Calculated properties

crystal & space group & functional & result \\
\hline
Mg$_4$RhPd$_2$Ag & R$\bar{3}$m & SCAN & DOS near E$_F$ (about ±0.2 eV) 0.404 states/eV per atom \\
Zr6CBi & R-3 & AM05 & average volume per atom 20.7 Å^3/atom \\
Fe$_5$Co$_2$Ni & Cmm2 & SOGGA & net magnetization 2.01 μ_B/atom \\
Ti4AsSb2Bi & P2/m & DFT-PBEsol & calculated band gap 0.00 eV \\